DFT results

Q: What does LDA (VWN) give for a thin (100)-oriented layer of Ce2Pd2Cd (ca. 12 Å thick)?
A: The DOS within ~0.2 eV of EF is 3.463 states/eV per atom, the spin polarization around the Fermi energy is 65.40 % and the highest spin moment of any atom is 0.971 μB.

Q: What does optPBE-vdW give for the Fe4Co3 (001) surface in #139 (9.8-Å-thick slab)?
A: The DOS within ~0.2 eV of EF is 1.166 states/eV per atom, the spin polarization around the Fermi energy is -73.12 % and the highest spin moment of any atom is 2.914 μB.

Q: What does r²SCAN give for the V3Mo2Ru (010) surface in #65 (6.4-Å-thick slab)?
A: The DOS within ~0.2 eV of EF is 0.988 states/eV per atom.

Q: What does r²SCAN+SOC give for the (010) surface of VAu in P21/m (6.9 Å film)?
A: The DOS within ~0.2 eV of EF is 0.753 states/eV per atom.

Task: estimate the GGA-PBEsol result for the (010) surface of TlNi3O6 in C2/m (12.7 Å film).
Answer: DOS within ~0.2 eV of EF 0.439 states/eV per atom, spin polarization around the Fermi energy -33.10 % and highest spin moment of any atom 0.578 μB

Q: What does r²SCAN give for the Y2IrSi (010) surface in #38 (6.2-Å-thick slab)?
A: The DOS within ~0.2 eV of EF is 0.741 states/eV per atom.

Task: estimate the GGA-PBEsol result for the TiTaO4 (001) surface in #13 (10.0-Å-thick slab).
Answer: DOS within ~0.2 eV of EF 0.398 states/eV per atom, spin polarization around the Fermi energy 0.79 % and highest spin moment of any atom 0.403 μB

Q: What does HSE give for the (010) surface of TaCo6Al5 in Cmmm (18.3 Å film)?
A: The DOS within ~0.2 eV of EF is 0.305 states/eV per atom, the spin polarization around the Fermi energy is 9.66 % and the highest spin moment of any atom is 1.437 μB.

Task: estimate the HSE result for Cr8Ru in I4/mmm.
Answer: DOS within ~0.2 eV of EF 0.619 states/eV per atom

Q: What does DFT-LDA give for MnIr4 in #87 (remark: not the ground state)?
A: The DOS within ~0.2 eV of EF is 1.108 states/eV per atom, the spin polarization around the Fermi energy is 14.28 % and the highest spin moment of any atom is 2.190 μB.

Q: What does r²SCAN give for the RuPdZnGa (110) surface in #216 (6.4-Å-thick slab)?
A: The DOS within ~0.2 eV of EF is 0.616 states/eV per atom.

Q: What does GGA-PBEsol give for the KSr2RuO5 (010) surface in #71 (12.2-Å-thick slab) (remark: not the ground state)?
A: The DOS within ~0.2 eV of EF is 0.365 states/eV per atom, the spin polarization around the Fermi energy is 31.97 % and the highest spin moment of any atom is 1.271 μB.

Task: estimate the HISS result for the Sc3Mo4 (100) surface in #139 (7.9-Å-thick slab).
Answer: DOS within ~0.2 eV of EF 0.802 states/eV per atom

Q: What does GGA-PBEsol give for the L21 MnRu2Sn (110) surface (8.7-Å-thick slab) (remark: not the ground state)?
A: The DOS within ~0.2 eV of EF is 0.896 states/eV per atom, the spin polarization around the Fermi energy is 42.67 % and the highest spin moment of any atom is 3.378 μB.

Task: estimate the GGA-PBEsol result for the FeB (100) surface in #63 (7.1-Å-thick slab).
Answer: DOS within ~0.2 eV of EF 0.822 states/eV per atom, spin polarization around the Fermi energy -48.39 % and highest spin moment of any atom 1.853 μB

Q: What does r²SCAN give for the (110) surface of TiW4 in I4/m (14.9 Å film)?
A: The DOS within ~0.2 eV of EF is 0.734 states/eV per atom.

Q: What does GGA-PBEsol give for the CaAu3Zn3 (11-20) surface in #176 (8.3-Å-thick slab) (remark: doubtful)?
A: The DOS within ~0.2 eV of EF is 0.350 states/eV per atom.

Q: What does r²SCAN give for the Pd6Au5Ag (001) surface in #10 (20.6-Å-thick slab)?
A: The DOS within ~0.2 eV of EF is 0.584 states/eV per atom.

Task: estimate the HSEsol result for the Ba3Ga2Ge2 (010) surface in #71 (5.0-Å-thick slab).
Answer: DOS within ~0.2 eV of EF 0.918 states/eV per atom

Q: What does rMS-RPBEl give for the FeAl (110) surface in #74 (9.6-Å-thick slab)?
A: The DOS within ~0.2 eV of EF is 0.692 states/eV per atom, the spin polarization around the Fermi energy is -33.44 % and the highest spin moment of any atom is 2.621 μB.

Task: estimate the r²SCAN+SOC result for ScAuIn in P63/mmc.
Answer: DOS within ~0.2 eV of EF 0.465 states/eV per atom

Q: What does TM give for the HfZr2NbN4 (11-20) surface in #160 (7.9-Å-thick slab)?
A: The DOS within ~0.2 eV of EF is 0.438 states/eV per atom.

Q: What does GGA-PBEsol give for Co6Pd in I4/mmm?
A: The DOS within ~0.2 eV of EF is 1.087 states/eV per atom, the spin polarization around the Fermi energy is -72.01 %, the shear modulus (VRH average) is 105.0 GPa, the Young's modulus (Voigt–Reuss–Hill average) is 273.8 GPa, the single-crystal elastic constant C11 is 406.7 GPa and the single-crystal elastic constant C12 is 91.38 GPa.

Q: What does r²SCAN give for LaNiAgSi2 in P4/nmm?
A: The DOS within ~0.2 eV of EF is 0.331 states/eV per atom.